crystal  symmetry  case  method  remark  result
amorphous In-Ga-Zn oxide (In:Ga:Zn = 4:1:1)  -  H atom (of a hydroxyl; nearest O at 0.984 and 1.95 Å; its O has In at 2.12 Å (which has 6 O), In at 2.20 Å (6 O), In at 2.38 Å (6 O)) at interstitial H (charge +1; as a hydroxyl; nearest metals In at 2.7 Å, In at 2.7 Å, In at 2.8 Å, In at 3.0 Å and In at 3.1 Å)  LAK on r2SCAN geometries  such values missed their lab check, which had only other elements; a learned potential made the glass; the structure isn't a minimum in HSE06; includes a lasting rearrangement of the glass  ²H NMR quadrupolar coupling parameter C_Q 0.234 MHz; quadrupolar asymmetry parameter ηQ 0.03
AlMe2Cl adsorbed on α-quartz SiO2(10-10) with 7.6 vicinal silanols per nm²  -  non-dissociative adsorption, θ = 0.76 nm⁻²  ωB97M-V//r2SCAN+rVV10  the same calculation in r2SCAN+rVV10 missed its lab check  E_ads (vs. ½ [AlMe2Cl]2) -0.69 eV
an isolated pair of neutral Sr and Ru atoms  -  lowest electronic state found, spin-unrestricted  scalar-relativistic Hartree-Fock  unlike r2SCAN's  net number of unpaired electrons at 0.7 Å 2; net number of unpaired electrons at 1.8 Å 2
bare TiN(100) versus amorphous Si3N4 with 4.3 NH2 and 4.3 NH per nm²  -  initial uptake of bis(ethylcyclopentadienyl)ruthenium after the inhibitor butyltrihydroxysilane (100 Pa; a full layer wherever it stays), precursor at 10 Pa  transition-state theory on optB88-vdW//r2SCAN+rVV10 (no better than guessing on published processes)  r2SCAN+rVV10 missed its lab check on sticking probabilities; first steps on ideal surfaces, not a film's selectivity; one patch of a glass that a learned potential made; the slab has a lower form; this approach missed its lab check on selectivity; uptake on Si3N4 may be too high; uptake on TiN(100) may be too low  orders of magnitude in uptake-rate ratio, TiN(100) over Si3N4, at 150 °C -74.9; orders of magnitude in uptake-rate ratio, TiN(100) over Si3N4, at 250 °C -60.5; orders of magnitude in uptake-rate ratio, TiN(100) over Si3N4, at 350 °C -50.7
an adatom of H on free-standing monolayer WS2 (2H) under 2% biaxial tension  -  -  DFT-HSE06  not checked against measurements  binding energy of the free neutral atom to the sheet (positive if bound) 0.41 eV
product complex of the gas-phase ligand exchange AlH(CH3)2 + AlH3 → AlH2(CH3) + AlH2(CH3)  -  S = 0  ωB97X-D3(BJ)  -  r_Al–C (bond cleaved in the reaction) 3.90 Å; Mayer bond order of the reaction's scissile Al–C bond 0.00; r_Al–H (bond cleaved in the reaction) 3.54 Å; Mayer bond order of the reaction's scissile Al–H bond 0.00; aluminum–hydrogen distance for the bond that the reaction forms 1.58 Å; Mayer bond order of the Al–H bond formed in the reaction 0.96
amorphous ternary oxide containing gallium and zinc in a mole ratio of 1 to 5  -  Zn atom (with a share of the trapped electrons; neighbours O at 1.92 and 2.00 Å; nearest metal Ga at 2.34 Å; 4.21 Å from the defect) at an O vacancy holding one H (charge -1; as H on metal; the missing O was bonded to 2 Ga and 1 Zn; nearest metals Ga at 1.7 Å, Zn at 1.8 Å, Ga at 2.5 Å, Zn at 3.1 Å and Zn at 3.3 Å)  LAK ΔSCF on r2SCAN geometries  not checked against measurements; a learned potential made the glass; metals trap two of the electrons, and in HSE06 such forms are almost never as stable as charge +1; without the cell's charged background, about 0.2 eV higher per unit of positive charge  Zn 2p core-level binding energy shift relative to the Zn average in the defect-free film 0.59 eV
cubic Y2O3  Ia-3  F migration by the interstitial mechanism, path: the lowest for long-range travel, charge -1  DFT-r2SCAN  not checked against measurements  E_mig 1.89 eV
isolated neutral As–In atom pair  -  lowest electronic state found, relative to the separated-atom limit  scalar-relativistic CCSD(T)  not checked against measurements  V(r = 1.3 Å) 44.87 eV; V(r = 1.4 Å) 28.82 eV; V(r = 1.5 Å) 18.39 eV; V(r = 1.6 Å) 11.51 eV; V(r = 1.8 Å) 3.884 eV; V(r = 2 Å) 0.651 eV
β-Si3N4(0001) with 6.0 OH and 6.0 NH per nm², carrying the product of O-H* + MoOF4 → O-MoOF3* + HF  -  reaction MoOF3* + H2 → MoHOF2* + HF, 1.50 nm² supercell, gas pressure 10 Pa  transition-state theory on rev-vdW-DF2//r2SCAN+rVV10  not checked against measurements; the precursor's own reaction is doubtful; the slab has a lower form  Arrhenius activation energy for reaction from the adsorbed state (250 °C) 1.50 eV; log10 of the first-order rate constant for reaction of the adsorbed species, in s⁻¹, at 250 °C -3.7; log10 of the reverse rate constant in s⁻¹ at 250 °C 7.6; activation energy from the local Arrhenius slope for gaseous product desorption at 250 °C 0.57 eV; log10 of the rate coefficient for desorption of the gaseous product in s⁻¹ at 250 °C 10.9; log10 of the reactive sticking probability at 250 °C -17.0
Mo(CO)6 adsorbate on a clean TiO2(101) substrate (anatase phase)  -  non-dissociative adsorption, θ = 0.86 nm⁻²  rev-vdW-DF2//r2SCAN+rVV10  not checked against measurements  electronic adsorption energy ΔE_ads, exothermic negative -0.60 eV
amorphous-phase Ga2O3  -  H atom (neighbours Ga at 1.64 Å (which has 4 O), Ga at 1.85 Å (4 O); nearest O at 2.54 and 2.62 Å) at an O vacancy holding one H (charge +1; as H on metal; the missing O was bonded to 3 Ga; nearest metals Ga at 1.8 Å, Ga at 1.8 Å, Ga at 2.6 Å, Ga at 3.1 Å and Ga at 3.4 Å)  DFT-r2SCAN  such values missed their lab check, which had only other elements; a learned potential made the glass  ²H NMR quadrupolar coupling parameter C_Q 0.081 MHz; quadrupolar asymmetry parameter ηQ 0.17
N_O in low-density a-InGaZnO4 (5.24 g/cm³)  -  on a host O site, original nearest neighbours Ga (1.81 Å), Ga (1.85 Å) and Zn (2.01 Å)  DD-PBE0  a learned potential made the glass; not checked against measurements, and a related check on crystals missed; a single hole may be bound too weakly; one site in one model; may include the glass's own relaxation  (+/0) charge transition level below the CBM 1.84 eV; (+/0) charge transition level above the VBM 1.90 eV
amorphous HfO2 with 6.7×10¹⁴ OH/cm²  -  reaction O-H* + HfCp2Cl2 → O-Hf(C5H5)Cl2* + CpH (HfCp2Cl2 = dichlorobis(cyclopentadienyl)hafnium) at a full inhibitor layer of acetylacetone (enol) (bound by Hacac + OH* → C5H7O2* + H2O; 3.3 per nm²), less one molecule per cell,, 1.19 nm² supercell, gas pressure 10 Pa  transition-state theory on optB88-vdW//r2SCAN+rVV10  not checked against measurements; from a constrained structure, not a true saddle; one patch of a glass that a learned potential made; with estimated vibrations  log10 of the first-order rate constant for reaction of the adsorbed species, in s⁻¹, at 250 °C -12.2
Al-doped 4H-SiC (P6₃mc, 1.3×10²¹ cm⁻³, 2.78% of C sites substituted)  -  r2SCAN cell dimensions of the dopant-free crystal, periodic neutral dopants, k site 4-fold coordinated by Si, local point group 3m, spin-orbit effects excluded  TASK on r2SCAN geometries  not checked against measurements; another form is close in energy, and other methods may prefer it  doping-induced shift of the lowest level of the split conduction band edge (minority spin) 0.063 eV; weight of the conduction band minimum (CBM) state in its lowest split level, minority spin 72 %; doping-induced shift of the second-lowest level of the split conduction band edge (minority spin) 0.218 eV; spectral weight of the second-lowest-energy component of the split conduction band minimum in the minority-spin channel 22 %
polar orthorhombic (Pca21) ZrO2 with Ba on 3.12% of the cation sites and compensating vacancies on 1.56% of the O sites  -  (111) film at -1% biaxial strain, one quasi-random Zr31BaO63 cell, uniform polarization reversal with oxygen crossing the cation planes, through Pbcm  r2SCAN+rVV10  this method missed its lab check; real films switch at far lower fields  Ec (intrinsic, max. path slope, forward) 14.7 MV/cm; Ec,int from the path's maximum slope, backward direction 14.2 MV/cm
monoclinic zirconia  P2_1/c  Os_{Zr} defect, spin magnetic moments of 0 and 1 μB in charge states -2 and -3, respectively, metastable in charge state -2  DD-r2SCAN  a lower electronic state was found; one charge is never the lowest (negative U); one vibration describes it poorly; the host also self-traps holes; such values missed their lab check  0 K emission peak width (FWHM) for capture of a VBM hole by the -3 charge state 0.39 eV
aqueous cleavage of the Si-Si bond of SiF-Si at a corner of a ten-atom cage cut from silicon and capped with H, as on a (111) face (a cluster model of silicon) by F⁻  -  3 additional explicit H₂O, etchant at 1 mol L⁻¹, alternative pathway (associative) rather than the lowest found  PBE0-D3(BJ)/SMD//B3LYP-D4  this method missed its lab check  effective activation Gibbs energy at 25 °C (maximum rise above the lowest preceding minimum, reactants included) 90.8 kJ mol⁻¹
Ru(CO) adsorbed on Ru(0001) already carrying 9.8 O adatoms per square nanometre  -  cell cross-section 1.02 nm^2  RPBE//rev-vdW-DF2  the same calculation in rev-vdW-DF2 missed its lab check on clean surfaces  energy of formation from Ru(s), CH4(g), H2O(g) and H2(g) 3.39 eV; weakening of adsorption relative to the clean surface (positive if weaker) 0.87 eV
H-terminated Ge(001)-(2×1)  -  reaction GeH2(g) + H* → GeH3* (insertion in a surface bond) at a surface Ge atom, periodic surface cell, 2.56 nm²  r2SCAN+rVV10  not checked against measurements; no saddle was found; the barrier from the intact adsorbed state is unknown  reaction barrier referenced to the starting point of the path 0.00 eV
gas-phase abstraction reaction of RhCl3 with SiH3 to give RhCl2 and SiH3Cl  -  -  transition-state theory with Eckart tunneling on PBE0-D3(BJ)//ωB97X-D3(BJ)  not checked against measurements; in ωB97M-V at 300 °C it's limited by collisions, so only an upper bound; a ground state's spin is unsure; needs a change of spin, so may be far slower; overstated, as the saddle lies below the reactants  doublet-channel log_10[k∞(100 °C)/(cm³ molecule⁻¹ s⁻¹)] -9.4; doublet-channel log_10[k∞(200 °C)/(cm³ molecule⁻¹ s⁻¹)] -9.3; doublet-channel log_10[k∞(300 °C)/(cm³ molecule⁻¹ s⁻¹)] -9.3; doublet-channel log_10[k∞(400 °C)/(cm³ molecule⁻¹ s⁻¹)] -9.2
a free-standing (111) film of 5 cation layers cut from monoclinic (P21/c) Hf0.5Zr0.5O2  -  Hf and Zr in alternate planes, 2×1 cell, bare  PBEsol on r2SCAN+rVV10 geometries  not checked against measurements  surface energy (mean of both faces) 1.3 J/m2; ΔE vs. bulk monoclinic (P21/c) 409.6 meV per cation; magnitude of the vacuum-level step across the film 0.00 eV
gas-phase dissociative electron attachment e⁻ + SiHMe(OEt)2 → SiHMe(OEt)⁻ + OEt  -  -  r2SCAN-D4//ωB97X-D3(BJ)  not checked against measurements; a structure keeps a stray imaginary mode  reaction threshold energy from thermochemistry at 0 K 3.85 eV
Cu(H2O)4+ + CH5N = Cu(CH5N)(H2O)3+ + H2O (aqueous)  -  ligand, in any protonation state: methylamine  ωB97M-V/SMD//B3LYP-D4 with 12 explicit outer waters  this method missed its lab check; the method's mean absolute error on like measurements is 1.8 log units  log stability constant (log₁₀ K) at 25 °C 6.1; ΔrG° at 25 °C -34.7 kJ mol⁻¹
reaction Rh(CH2CHCHCH2)(Cp)* + O* → Rh(cyclo[CCHCHCHCH])(CH2CHCHCH2)* + OH* on Rh(111)  -  -  r2SCAN+rVV10//rev-vdW-DF2  this method puts whole depositions too far uphill; the slab's lower magnetic state isn't used  reaction energy at infinite separation of the adsorbed species -0.74 eV
CH3C(CH2)C(CH2)CH2 on the Al-terminated (100) surface of RuAl  -  -  rev-vdW-DF2  -  minimum adsorbate–surface C–Al distance 2.03 Å; d_max(C-C) within the adsorbate 1.54 Å
H-covered 4H-SiC(000-1) with bilayer steps, apart from the reacting sites  -  reaction PH2* → PH* + H* (decomposition of an adsorbed fragment; the group's H moves to a surface Si atom that is two bonds from its site) at two neighbouring atoms of a step's edge (Si-PH2 and bare Si), periodic surface cell, 2.62 nm²  r2SCAN+rVV10  this method missed its lab check on barriers  activation energy 0.40 eV; activation energy for the back reaction 0.68 eV
the reaction SiBr3N(CH3)2* → SiBr2N(CH3)2* + Br* on Si-terminated C54-TiSi2(111)  -  -  harmonic transition-state theory on RPBE//rev-vdW-DF2  -  log10 of the reverse rate constant in s⁻¹ at 300 °C, per site at unit coverages 0.7; log10 of the reactive uptake coefficient per gas-surface collision at T = 300 °C -15.2
gas-phase reaction [GaH2(SMe)]2 → 2 GaH2(SMe)  -  -  a collision-limit estimate on ωB97M(2)//PBE0-D3(BJ)  not checked against measurements  upper bound on log10(k∞/s⁻¹) at 200 °C 3.1; upper bound on log10(k∞/s⁻¹) at 300 °C 5.8; upper bound on log10(k∞/s⁻¹) at 400 °C 7.8
V_O containing one H in amorphous In_3Ga_2Zn_1O_x  -  charge: +1, H–In bonds: 1.80 Å and 2.36 Å, nearest O to H: 2.77 Å  DFT-r2SCAN  a learned potential made the glass; this method's wavenumbers just missed their lab check  frequency of the highest harmonic H mode 1494 cm-1; net atomic charge of H from Bader analysis -0.42 e
surface reaction TaNCl3(ads) + H(ads) → TaNCl2(ads) + HCl(ads) on N-terminated ε-TaN(10-11)  -  -  harmonic transition-state theory on RPBE//rev-vdW-DF2  probably too high; only an estimate, as no saddle converged; a reactant or product has no intact minimum  log10 of the forward rate constant in s⁻¹ at 200 °C, per site at unit coverages -13.6; log10 of the forward rate constant in s⁻¹ at 300 °C, per site at unit coverages -8.5; log10 of the forward rate constant in s⁻¹ at 400 °C, per site at unit coverages -5.0
wurtzite zinc oxide  P6_3mc  Mg_{Zn} defect  DD-RSH-CAM  a charge may not be stable; the host's gap may be too wide  (2+/0) charge transition level above the VBM 0.16 eV; (2+/0) charge transition level below the CBM 3.78 eV